A (100) surface slab of C4 Ta1 V5 (about 12 Å thick (on the ordered crystal's own axes), with Nb for the outermost V) was studied in MS0, where its E_vac − E_F equals 4.04 eV. CuAlTe2 in Pm was studied in HSE06+D3 (remark: doubtful), where its volume equals 26.5 Å3/atom. A bromine-on-fluorine substitution (site 1 of 4) in Au2 F8 Mg1 in P2₁/c (1 in 32) was studied in r2SCAN+D3(BJ), where its energy of substitution equals 2.09 eV. Hf1 Mn8 Ni7 in Fd-3m (far pair) was studied in MACE-MPA-0 (machine-learned potential), where its pair binding energy (negative = bound) equals 0.024 eV. Within HSE06, the (0001) surface of Ca2Pd6Si in R-3m (5.0 Å film) is found to have an E_vac − E_F of 4.33 eV. A bismuth-on-tin substitution in Mg2 O4 Sn1 Zn1 in Pm (1 in 4) was studied in HSE06, where its energy of substitution equals 1.69 eV. Within vdW-DF3-opt2, Cs3VO2S2 in Imm2 is found to have a conduction-band effective mass of 1.58 m₀. Within r2SCAN, the neutral strontium vacancy in Ge3 Ni1 Sr1 in I4mm (25-atom cell) is found to have a density of states within about 0.4 eV of the Fermi energy of 0.363 states/eV per atom. A neutral H vacancy in InHS in P-1 (24-atom cell) was studied in rVV10 (remark: doubtful), where its largest on-site spin moment equals 0.889 μ_B. The neutral selenium vacancy in Pb2 Pd3 Se2 in R-3m (28-atom cell, from the pure elements) was studied in r2SCAN, where its E_f equals 2.28 eV. A two-dimensional crystal of Ge1 I2 La2 in P-3m1 (2 layers) was studied in HSE06+D3(BJ), where its theoretical smallest direct gap equals 0.784 eV and its harmonic mean of the directional hole effective masses equals 0.618 m₀. A (11-20)-oriented surface of Cs4 H5 K1 in R-3m (8.6 Å film) was studied in PBEsol, where its specific surface energy equals 0.22 J/m^2. A neutral zirconium-on-tantalum antisite defect (site 1 of 3) in C2 Ta1 Zr1 in P3m1 (36-atom cell, from the pure elements) was studied in r2SCAN, where its E_f equals -0.69 eV. Within HSE06, a (11-20)-oriented surface of As2 Cs4 Zn1 in R-3m (12.3 Å film) is found to have an ionization potential of 2.50 eV. Within PET-MAD-S 1.6 (machine-learned potential), Cs2 Sn1 Te4 Zn2 in C2/m is found to have a bulk modulus B_0 of 21 GPa. The neutral tantalum vacancy (14-fold site) in Ta4 V3 in P6/mmm (28-atom cell) was studied in r2SCAN+SOC, where its density of states within about 0.4 eV of the Fermi energy equals 1.030 states/eV per atom.